- NaTl3Br4 [Cmmm], Te substituting for Br (next to 2 Na and 4 Tl), 12.5% Te: DFT (PBEsol) (remark: doubtful) calculated widest gap near the Fermi level 1.073 eV
- ZrNbSb [I4/mmm], (0 0 1) slab, 14.9-Å-thick slab: mBEEF work function 3.5 eV
- FeCo₄Ir₇ [P2/m]: DFT (r2SCAN) Poisson's ratio (Hill average) 0.294, longitudinal speed of sound in a polycrystal 5.113 km/s, transverse speed of sound in a polycrystal 2.761 km/s, elastic Debye temperature 389.9 K
- RbKZn₂P₂ [P3̄m1], (112̄0) slab, 4.0-Å-thick slab: DFT (PBEsol) electron affinity 1.6 eV